HSE06 on r2SCAN geometries run on low-density a-InGaZnO4 (ρ = 5.24 g/cm³), O atom (bonded to 2 In and 2 Zn; 3.39 Å from the defect) at interstitial H (charge +1; as a hydroxyl; nearest metals Ga at 2.3 Å, Zn at 2.6 Å, In at 2.6 Å, Zn at 3.1 Å and Zn at 3.4 Å) (remark: such values missed their lab check; a learned potential made the glass) finished: nuclear quadrupole coupling constant C_Q of ¹⁷O = 1.87 MHz